Q: What does PBE give for the (100) orthorhombic Sn surface in Imma, No. 74 (film thickness 11.5 Å) (remark: doubtful: the k-mesh, or the interpolation on it, may be too coarse)?
A: The density of states within about 0.2 eV of the Fermi energy is 0.455 states/eV per atom.

Task: estimate the PBEsol result for a neutral Ga-site vacancy in wurtzite GaP (36-atom simulation cell, Ga-rich chemical potentials).
Answer: formation enthalpy 4.20 eV